Calculated properties

wurtzite GaN (P63mc), Mn on Ga's site next to O on N's site, charge +1, spin 2, about Cs symmetry, nucleus: Ga with 4 N at 1.94 to 1.97 Å, 3.18 Å from the atom with the most spin, mean of 2 alike / PBEsol on HSE06 geometries / nuclear quadrupole coupling constant (NQCC) of gallium-69: 7.86 MHz / site spin magnetisation (Voronoi-cell integration): 0.013 electrons